## the transition state of the gas-phase protolysis Si(CH3)3(N(CH3)2) + PH3 → CH3Si(CH3)2PH2 + HN(CH3)2, singlet path
ωB97X-D3(BJ) results
Si-N distance (breaking bond): 1.91 Å
Si-N Mayer bond order (breaking bond): 0.69
H-P distance (breaking bond): 2.22 Å
H-P Mayer bond order (breaking bond): 0.27
Si-P distance (forming bond): 2.94 Å
Si-P Mayer bond order (forming bond): 0.43

## INT3 of HF2⁻ attack on the Si-N bond of the Si₃N₄ cluster model Si(NH2)2(OH)-NHSiH3 in aqueous solution, 1 further explicit water, etchant at 1 mol/L, associative path; at this point: adduct
B3LYP-D4/C-PCM results
Si-N distance (bond to the leaving group): 1.988 Å
Si-F distance (new bond): 1.666 Å
angle between the new bond and the bond to the leaving group: 88 degrees

## fifth transition state in the aqueous cleavage of the Si-N bond of Si(NH2)2(OH)-N(SiH3)2 (a cluster model of silicon nitride) by H2F3⁻, 3 further explicit waters, etchant at 1 mol/L, associative path; at this point: H transfer
B3LYP-D4/C-PCM results
Si-N distance (bond to the leaving group): 2.040 Å
magnitude of the imaginary frequency: 943 cm-1

## intermediate of the gas-phase ligand exchange Ti(N(CH3)2)4 + SiH2Cl2 → TiH(N(CH3)2)3 + SiHCl2N(CH3)2, on the singlet surface, new bonds made with the old ones still present
ωB97X-D3(BJ) results
Si-N distance (bond that the reaction forms): 1.82 Å
Si-N Mayer bond order (bond that the reaction forms): 0.82

## the first intermediate in the aqueous cleavage of the Si-N bond of SiF2-NH in the ring SiF2NH(SiH2NH)2 (a cluster model of silicon nitride) by water (helped by H3PO4), 3 further explicit waters, etchant at 1 mol/L, associative path; at this point: adduct
B3LYP-D4/C-PCM results
Si-N distance (bond to the leaving group): 1.738 Å
Si-O distance (new bond): 1.929 Å
angle between the new bond and the bond to the leaving group: 85 degrees

## first TS for cleaving the Si-N bond of a Si(NH2)(OH)2-NH2 silicon nitride cluster with H3PO4 in the presence of H3O⁺, in aqueous solution, 3 further explicit waters, etchant at 1 mol/L, its parts already together, associative path; at this point: Si-O forms
B3LYP-D4/C-PCM results
Si-N distance (bond to the leaving group): 1.822 Å
magnitude of the imaginary frequency: 60 cm-1
Si-O distance (forming bond): 2.630 Å
angle between the forming bond and the bond to the leaving group: 72 degrees

## the first intermediate in the aqueous cleavage of the Si-N bond of SiF3-N(CH3)2 (a cluster model of SiCN) by water, 3 further explicit waters, in pure water, associative path; at this point: adduct
B3LYP-D4/C-PCM results
Si-N distance (bond to the leaving group): 1.737 Å
Si-O distance (new bond): 1.757 Å
angle between the new bond and the bond to the leaving group: 119 degrees

## the fourth transition state in the aqueous cleavage of the Si-N bond of SiF3-NHCH3 (a cluster model of SiCN) by H3PO4, 3 further explicit waters, etchant at 1 mol/L, associative path; at this point: H transfer
B3LYP-D4/C-PCM results
Si-N distance (bond to the leaving group): 1.946 Å
magnitude of the imaginary frequency: 423 cm-1

## the first intermediate in the aqueous cleavage of the Si-N bond of Si(OSiH3)(NH2)2-NHSiH3 (a cluster model of silicon oxynitride) by F⁻ with NH4⁺, 3 further explicit waters, etchant at 1 mol/L, its parts already together, associative path; at this point: adduct
B3LYP-D4/C-PCM results
Si-N distance (bond to the leaving group): 1.743 Å
Si-F distance (new bond): 1.792 Å
angle between the new bond and the bond to the leaving group: 91 degrees

## intermediate, Si-N cleavage in SiF3-N(SiH3)2 by OH⁻ (aq), SiN_x cluster model, no further explicit waters, etchant at 1 mol/L, associative path; at this point: adduct
B3LYP-D4/C-PCM results
Si-N distance (bond to the leaving group): 1.751 Å
Si-O distance (new bond): 1.673 Å
angle between the new bond and the bond to the leaving group: 124 degrees

## fourth transition state in the aqueous cleavage of the Si-N bond of Si(NH2)(OH)2-NHSiH3 (a cluster model of silicon nitride) by HF with H3PO4, 3 further explicit waters, etchant at 1 mol/L, its parts already together, associative path; at this point: 3 H transfers
B3LYP-D4/C-PCM results
Si-N distance (bond to the leaving group): 1.946 Å
magnitude of the imaginary frequency: 554 cm-1

## product complex of the gas-phase ligand exchange Al(N(CH3)2)3 + Si2H6 → AlH(N(CH3)2)2 + CH3N(CH3)SiH2SiH3, 2S+1 = 1
ωB97X-D3(BJ) results
Si-N distance (bond that the reaction forms): 1.80 Å
Si-N Mayer bond order (bond that the reaction forms): 0.89

## product complex of the gas-phase silylation Ti(N(CH3)2)2Cl2 + Si2H6 → Ti(N(CH3)2)(SiH3)Cl2 + SiH3N(CH3)2, 2S+1 = 1
ωB97X-D3(BJ) results
Si-N distance (bond that the reaction forms): 1.78 Å
Si-N Mayer bond order (bond that the reaction forms): 0.85

## first transition state in the aqueous cleavage of the Si-N bond of Si(OH)F2-NHSiH3 (a cluster model of silicon nitride) by F⁻ with NH4⁺, 3 further explicit waters, etchant at 1 mol/L, its parts already together, associative path; at this point: Si-F forms
B3LYP-D4/C-PCM results
Si-N distance (bond to the leaving group): 1.697 Å
magnitude of the imaginary frequency: 98 cm-1
Si-F distance (forming bond): 2.394 Å
angle between the forming bond and the bond to the leaving group: 79 degrees

## second transition state of the wet acid etch step breaking the Si-N bond of the silicon nitride cluster SiF3-NHSiH3 with H3O⁺ in water, 4 further explicit waters, etchant at 1 mol/L, associative path; at this point: 2 H transfers
B3LYP-D4/C-PCM results
Si-N distance (bond to the leaving group): 1.784 Å
magnitude of the imaginary frequency: 956 cm-1

## the first transition state in the aqueous cleavage of the Si-N bond of SiCl(OH)2-NHSiH3 (a cluster model of nitride with leftover Cl) by H2F3⁻, 3 further explicit waters, etchant at 1 mol/L, associative path; at this point: Si-F forms and H transfer
B3LYP-D4/C-PCM results
Si-N distance (bond to the leaving group): 1.702 Å
magnitude of the imaginary frequency: 169 cm-1
Si-F distance (forming bond): 2.300 Å
angle between the forming bond and the bond to the leaving group: 79 degrees

## first transition state (TS1) for breaking the Si-N bond of the Si3N4 model cluster Si(OH)3-NHSi(OH)3 with H2PO4⁻(aq), 3 further explicit waters, etchant at 1 mol/L, associative path; at this point: Si-O forms
B3LYP-D4/C-PCM results
Si-N distance (bond to the leaving group): 1.848 Å
magnitude of the imaginary frequency: 177 cm-1
Si-O distance (forming bond): 2.308 Å
angle between the forming bond and the bond to the leaving group: 78 degrees

## intermediate no. 3 in the aqueous H3PO4 reaction that cleaves the Si-N bond of SiF3-N(SiH3)2, a silicon-nitride cluster model, 2 further explicit waters, etchant at 1 mol/L, associative path; at this point: adduct
B3LYP-D4/C-PCM results
Si-N distance (bond to the leaving group): 1.954 Å
Si-O distance (new bond): 1.658 Å
angle between the new bond and the bond to the leaving group: 89 degrees

## second transition state in the aqueous cleavage of the Si-N bond of Si(OH)F2-NHSiH3 (a cluster model of silicon nitride) by HO2⁻ (keeping its O-O bond), 3 further explicit waters, etchant at 1 mol/L, associative path; at this point: H transfer
B3LYP-D4/C-PCM results
Si-N distance (bond to the leaving group): 1.877 Å
magnitude of the imaginary frequency: 965 cm-1

## seventh transition state in the aqueous cleavage of the Si-N bond of Si(NH2)3-N(CH3)SiH3 (a cluster model of SiCN) by HF with H3O⁺, 3 further explicit waters, etchant at 1 mol/L, its parts already together, associative path; at this point: Si-N breaks
B3LYP-D4/C-PCM results
Si-N distance (bond to the leaving group): 2.758 Å
magnitude of the imaginary frequency: 80 cm-1

## intermediate IM1 of aqueous-phase Si–N cleavage by NH3 in the Si3N4 model cluster Si(NHSiH3)3-NH2, 3 further explicit waters, etchant at 1 mol/L, associative path; at this point: adduct
B3LYP-D4/C-PCM results
Si-N distance (bond to the leaving group): 1.784 Å
Si-O distance (new bond): 1.880 Å
angle between the new bond and the bond to the leaving group: 89 degrees

## TS1 of aqueous Si-N bond scission by acid hydrolysis with H3O⁺ in the SiN cluster model Si(NH2)3-NH2, 2 further explicit waters, etchant at 1 mol/L, associative path; at this point: Si-O forms
B3LYP-D4/C-PCM results
Si-N distance (bond to the leaving group): 1.698 Å
magnitude of the imaginary frequency: 120 cm-1
Si-O distance (forming bond): 2.367 Å
angle between the forming bond and the bond to the leaving group: 83 degrees

## first transition state (TS1) for breaking the Si-N bond of the Si3N4 model cluster Si(NHSiH3)2(NH2)-NH2 with H2PO4⁻(aq), 3 further explicit waters, etchant at 1 mol/L, associative path; at this point: Si-O forms
B3LYP-D4/C-PCM results
Si-N distance (bond to the leaving group): 1.723 Å
magnitude of the imaginary frequency: 80 cm-1
Si-O distance (forming bond): 2.391 Å
angle between the forming bond and the bond to the leaving group: 79 degrees

## the third transition state in the aqueous cleavage of the Si-N bond of Si(NHSiH3)2(NH2)-NHSiH3 (a cluster model of silicon nitride) by HF, 3 further explicit waters, etchant at 1 mol/L, associative path; at this point: H transfer
B3LYP-D4/C-PCM results
Si-N distance (bond to the leaving group): 1.731 Å
magnitude of the imaginary frequency: 1012 cm-1